crystal, symmetry, system, theory, remark, formation energy [eV]
monoclinic AgKRbP, "P2₁/m, No. 11", "neutral rubidium antisite on the silver site (RbAg), 32-atom cell, from the pure elements", r2SCAN+D4, -, 1.71
monoclinic Fe₂YO₄, "C2/m, No. 12", "neutral iron self-interstitial (Feᵢ), 28-atom cell, from the pure elements", DFT (PBEsol), doubtful, 1.87